Simulation summary

Formula & Space group & System & Functional & Remark & Result \\
\hline
CsMn6Ir4As2 & I4/mmm, no. 139 & - & r2SCAN meta-GGA & - & shear modulus μ 56 GPa; modulus of elasticity in tension 134 GPa \\
(20-25) Hf2W3Ru surface & R-3m, no. 166 & - & r2SCAN meta-GGA & - & specific surface energy 3.15 J/m^2 \\
Cu3Be2B3Te8 & Pc & - & DD-RSH-CAM with spin-orbit coupling & - & theoretical bandgap difference (lowest direct − fundamental, DD-RSH-CAM) 0.06 eV \\
TbNi4B & P6/mmm, no. 191 & - & r2SCAN meta-GGA & - & B0 176 GPa \\
Sc6Mg2B8F & P3m1 & - & r2SCAN meta-GGA & - & volume per atom 13.0 Å³ per atom \\
HP2O3 & P-1, no. 2 & NSP calculation & r2SCAN meta-GGA & - & E_form -1.52 eV per atom \\
Ta4Pt5Sn4Ge & I-4, no. 82 & - & r2SCAN meta-GGA & - & E_form -0.54 eV per atom \\
ordered CaGe0.25Si0.75 & Pmm2, no. 25 & - & r2SCAN meta-GGA & - & shear modulus μ 41 GPa; modulus of elasticity in tension 98 GPa \\
CaAl3 & P63/mmc, no. 194 & - & r2SCAN meta-GGA & - & volume per atom 21.0 Å³ per atom \\
Na2La2V2SiO10 & I4/mmm & - & r2SCAN meta-GGA & - & volume per atom 11.5 Å³ per atom \\
FeTiN2 & R-3m, no. 166 & - & r2SCAN meta-GGA & - & B0 259 GPa \\
SrPbAl4O2(BO3)4 & P-1 & - & r2SCAN meta-GGA & - & ρ_calc 3.66 g/cm³; energy relative to competing phases 71 meV per atom; cohesive energy 6.32 eV per atom \\
TlInTeO6 & Cmmm, no. 65 & - & r2SCAN+rVV10 & - & E_form -1.30 eV per atom \\
K3Cu3W2S7 & P21, no. 4 & - & r2SCAN meta-GGA & - & shear modulus μ 14 GPa; modulus of elasticity in tension 35 GPa \\
SmPd2Pb & P63/mmc, no. 194 & - & r2SCAN meta-GGA & 4f moments left out & total magnetic moment per atom 0.00 μB per atom \\
Hf2N2Se & P-3m1, no. 164 & - & r2SCAN meta-GGA & - & E_form -1.88 eV per atom \\
Sr3Cd3Si4O14 & P1, no. 1 & - & r2SCAN meta-GGA & - & total magnetic moment per atom 0.00 μB per atom \\
CuIn31P31At & R3m, no. 160 & - & HSE06 hybrid DFT & - & theoretical electronic band gap 1.19 eV \\
RbHf6N7 & P3m1, no. 156 & - & r2SCAN meta-GGA & - & elongation of the equilibrium morphology 1; fraction of the Wulff shape covered by the predominant {hkl} family 73 %; particle sphericity from the Wulff construction 0.59 \\
Sn2GeO6 & P42/mnm & (101) surface & r2SCAN meta-GGA & - & specific surface energy 1.41 J/m^2 \\
Cr2TiO5 & P-1, no. 2 & - & r2SCAN+U & - & maximum local magnetic moment 2.42 μ_B; saturation magnetic polarisation Js 0.00 T; min(E_non-FM) − EFM -14 meV per magnetic atom \\
CuBe2AlO4 & P-3m1 & - & r2SCAN meta-GGA & - & shear modulus μ 119 GPa; modulus of elasticity in tension 300 GPa \\
BaNi3Co2O10 & C2/m, no. 12 & - & HSE06 hybrid DFT & - & E_form -1.26 eV per atom \\
Mo3Ge2N2 & Pbcm, no. 57 & - & r2SCAN meta-GGA & - & E_form -0.05 eV per atom \\